1. Ni(111) (clean surface), ordered monolayer of the thiol C4H10S (R-SH → RS* + ½ H2, R = butyl), 2-molecule cell, 5.5 molecules/nm²: optB88-vdW on rev-vdW-DF2 geometries (remark: this kind of calculation missed its lab check; such changes were mostly too negative; noisy by about 0.05 eV) work function shift ΔΦ on coating -1.73 eV
2. amorphous SiO₂ surface bearing 4.1 OH groups per nm², reaction O-H* + MoCp2H2 → O-MoH(C5H5)2* + H2 (MoCp2H2 = bis(cyclopentadienyl)dihydridomolybdenum) at a full inhibitor layer of bis(dimethylamino)dimethylsilane (bound by SiMe2(NMe2)2 + H* → SiC4H12N* + C2H7N; 2.1 per nm²), surface cell area 1.45 nm²: r2SCAN+rVV10 (remark: not checked against measurements; one patch of a glass that a learned potential made; the slab has a lower form) reaction energy to the adsorbed products, relative to the separated reactants 0.32 eV
3. alpha-aluminum(III) oxide in R3̄c, Zr atom occupying an Al lattice site next to an interstitial H atom, charge 0, atom: Zr with 1 H at 1.73 Å and 6 O at 2.02 to 2.19 Å, part of the defect: PBEsol ΔSCF on r2SCAN geometries (remark: such values missed their lab check, which had only other elements) Zr 3d XPS chemical shift vs. Zr on the Al site (q = +1) -1.77 eV
4. reaction SiHClBr₂(g) → SiClBr₂(g) + H(g): r2SCAN-D4//ωB97X-D3(BJ) (remark: not checked against measurements) bond dissociation energy D_0 3.56 eV
5. Si dangling bond (backed by three O) with As in place of the Si near the interface of SiO2 on Si(001), in the amorphous SiO₂, 3.1 Å away from interface 1: HISS (remark: one site in one model; not checked against measurements) passivation reaction energy (negative if exothermic) exchanging atoms with grey As and Si (Fermi level at mid-gap of Si) 1.80 eV
6. wurtzite Ga0.75Sc0.25N with In on 16.7% of the cation sites, stress-free, one quasi-random Ga28Sc12In8N48 cell: r2SCAN+rVV10 Ga effective coordination number 4.0, average bond length l_av of Ga 1.962 Å, In effective coordination number 4.0, average bond length l_av of In 2.132 Å, Sc effective coordination number 4.0, average bond length l_av of Sc 2.084 Å
7. GaEt3 adsorbed on Ge(100)-(2×1), with one H on each dimer atom, molecularly adsorbed at 0.78 per nm²: rev-vdW-DF2//r2SCAN+rVV10 (remark: not checked against measurements) electronic adsorption energy ΔE_ads, exothermic negative -0.61 eV
8. an O vacancy with 2 N in place of 2 O beside it near the interface of amorphous Al2O3 on amorphous InGaZnO4, 0.6 Å into the amorphous Al2O3 from interface 1: HISS (remark: one site in one model; a metastable level in HSE06; a nearby site is lower; a lower state of another sort isn't counted; the defect moves or rebonds away from this site; includes a wider rearrangement of the stack; the same calculation in HSE06 missed its lab check) Fermi level above the amorphous InGaZnO₄ VBM at which charge states +4 and +3 have equal formation energy 2.53 eV
9. gaseous Rh(C2H4)2, name: bis(ethylene)rhodium: binary-encounter-Bethe (BEB) theory on Hartree-Fock orbitals with an ωB97M-V threshold (remark: not checked against measurements; Hartree-Fock's electronic state may differ from DFT's) maximum total electron-impact ionization cross section 17.3 Å², electron energy at the peak of the ionisation cross section 74 eV
10. alpha-Ti in P63/mmc: TASK (remark: not checked against measurements; the lattice has imaginary phonons at 295 K in one or more functionals) ballistic-limit conductance per cross-sectional area, current crossing the (0001) plane 0.639 ×10¹⁵ S/m², ballistic-limit conductance per cross-sectional area, current crossing the (101̄0) plane 0.587 ×10¹⁵ S/m², ballistic-limit conductance per cross-sectional area, current crossing the (112̄0) plane 0.599 ×10¹⁵ S/m², ballistic-limit conductance per cross-sectional area, current crossing the (101̄1) plane 0.601 ×10¹⁵ S/m², ⟨G/A⟩ in the ballistic limit, averaged over all plane normals 0.609 ×10¹⁵ S/m²
11. wurtzite GaN doped with 8.33% B on the cation sites, biaxially strained (0%) (0001) film, single Ga₄₄B₄N₄₈ SQS, coherent polarization reversal through the layered hexagonal phase: PBEsol (remark: the same calculation in r2SCAN+rVV10 missed its lab check; real films switch at far lower fields) forward intrinsic coercive field (maximum-slope estimate from the switching path) 38.1 MV/cm, intrinsic coercive field from max. dE/dP along the path, backward switching 38.8 MV/cm
12. amorphous Ta₂O₅ surface bearing 4.7 OH groups per nm², reaction [C6H6N]* + MoO2Cl2 → Cl* + [C6H6N]MoO2Cl at a full inhibitor layer of aniline (bound by aniline + OH* → C6H6N* + H2O; 3.9 per nm²), less one molecule per cell,, surface cell area 1.27 nm²: r2SCAN+rVV10 (remark: not checked against measurements; one patch of a glass that a learned potential made; the slab has a lower form) ΔE_TS (vs. separated reactants) -0.08 eV, surface reaction barrier starting from the adsorbed state 0.58 eV, ΔE_rxn (separated reactants → separated products) 0.29 eV
13. P_i in amorphous Ta₃₆Si₁₄N₅₀, initial guess: largest voids, structure relaxed, mean across sites: PBEsol on r2SCAN geometries (remark: the same calculation in r2SCAN missed its lab check; a learned potential made the glass; the glass settled further at some sites; single hops understate the barrier to diffusion) migration barrier of the lowest-energy single hop, relative to its starting site 1.12 eV, solution energy at the saddle point of the lowest-barrier hop, relative to bulk P 1.16 eV
14. amorphous Si₃N₄, surface groups: 4.3 NH₂/nm² + 4.3 NH/nm², reaction N-H* + PH3 → N-PH2* + H2, surface cell area 1.16 nm²: rev-vdW-DF2//r2SCAN+rVV10 (remark: r2SCAN+rVV10 missed its lab check on barriers; its edge-sharing tetrahedra may be unusually reactive; one patch of a glass that a learned potential made; the slab has a lower form) surface reaction barrier starting from the adsorbed state 2.25 eV, ΔE_TS (vs. separated reactants) 1.94 eV
15. zincblende cadmium(II) telluride, vanadium atom occupying a Cd lattice site: DD-RSH-CAM (remark: spin-orbit coupling matters here, and is left out; less sure for a partly filled d or f shell; this method missed its lab check) (0/+1) level relative to the valence band maximum 0.45 eV, (0/+1) level's depth below the conduction band minimum 1.51 eV
16. dissociation of adsorbed C₂H₂ into adsorbed CHC and H on the Al/Co-terminated CoAl(110) surface: harmonic transition-state theory on RPBE//rev-vdW-DF2 base-10 logarithm of the forward reaction rate constant in s⁻¹ at 200 °C 2.7, base-10 logarithm of the forward reaction rate constant in s⁻¹ at 300 °C 4.7, base-10 logarithm of the forward reaction rate constant in s⁻¹ at 400 °C 6.2, log10 of the reverse rate coefficient in s⁻¹ per surface site at 300 °C, for unit coverages of the reacting species 6.1, reactive sticking coefficient at 300 °C (log10) 0.0
17. 3C polytype of SiC (F-43m) in which tellurium substitutes for 1.56% of the silicon atoms (7.6×10²⁰ dopants per cm³), neutral dopants in a periodic supercell, undoped r2SCAN lattice parameters, without SOC: HSE06 on r2SCAN geometries (remark: this method missed its lab check) electron optical mass (pristine host, rigid-band model, same carrier concentration) 0.362 mₑ, unscreened plasmon energy of the undoped host at matched electron density in the rigid-band approximation (RBA) 2.40 eV
18. gaseous MnCl2, name: manganese dichloride: binary-encounter-Bethe (BEB) theory on Hartree-Fock orbitals with an ωB97M-V threshold (remark: not checked against measurements; its ionization threshold is unsure; Hartree-Fock's electronic state may differ from DFT's) ionization rate constant K_iz for Maxwellian electrons at T_e = 2 eV 1.7e-16 m³/s, ionization rate constant K_iz for Maxwellian electrons at T_e = 3 eV 1.7e-15 m³/s, ionization rate constant K_iz for Maxwellian electrons at T_e = 5 eV 1.3e-14 m³/s, ionization rate constant K_iz for Maxwellian electrons at T_e = 10 eV 6.7e-14 m³/s
19. amorphous In-Ga-Zn oxide (In:Ga:Zn = 3:1:1), O atom (bonded to 2 In, 1 Ga and 1 Zn; 2.22 Å from the defect) at an O vacancy holding one H (charge -1; as H on metal; the missing O was bonded to 2 In and 2 Zn; nearest metals Ga at 1.6 Å, In at 1.6 Å, Zn at 2.1 Å, Ga at 3.2 Å and Zn at 3.4 Å): r2SCAN (remark: such values missed their lab check; a learned potential made the glass; it may ionize in a larger cell; metals trap two of the electrons, and in HSE06 such forms are almost never as stable as charge +1) ¹⁷O QCC (C_Q) 2.58 MHz, electric field gradient asymmetry parameter 0.28
20. SiH2Cl2 adsorbed on hydroxylated hexagonal La2O3(0001), with 10.0 OH per nm², coverage 0.83 per nm², intact: r2SCAN+rVV10 (remark: partly dissociated, with a bond stretched by over 18%; one of several forms of this termination; the surface is metastable, as it has a lower form; at best metastable, as a reacted form is lower in r2SCAN+rVV10; a bond of the surface opens) Bader charge on the adsorbate (net, positive for electron loss) -0.01 e, VL shift upon adsorption 1.25 eV
21. HfSb in Cmcm, lattice parameters a < b < c: r2SCAN a 3.795 Å, lattice constant b 10.401 Å, length of lattice vector c 13.953 Å
22. B₂H₆ on the bare (111) surface of bixbyite In₂O₃, molecularly adsorbed at 0.56 per nm²: r2SCAN+rVV10 (remark: at best metastable, as a reacted form is lower in r2SCAN+rVV10) slab deformation energy 0.02 eV, adsorbate contribution to the deformation energy 0.03 eV, interaction term of the adsorption energy, with adsorbate and surface in their deformed geometries -0.66 eV, nonlocal dispersion contribution to the adsorption energy -0.23 eV
23. V atom occupying an Ta site in amorphous Ru₅₀Ta₅₀, mean value over the sites sampled: PBEsol on r2SCAN geometries (remark: the same calculation in r2SCAN missed its lab check; a learned potential made the glass; only 1 site gave a value; sites were chosen for an easy hop of the host's atom) vacancy-assisted diffusion activation energy measured from the Ta self-diffusion value (difference of migration barriers, less the binding to the vacancy) -0.45 eV
24. wurtzite Al₀.₇₅Sc₀.₂₅N with 2.08% of the anions replaced by P, zero stress, single Al₃₆Sc₁₂PN₄₇ SQS, monodomain state: HSE06 (remark: not checked against measurements) piezoelectric stress constant e33 2.22 C/m2, piezoelectric stress constant e31 -0.68 C/m2, piezoelectric stress constant e15 -0.24 C/m2, piezoelectric stress constant e31,f of a clamped thin film -1.80 C/m2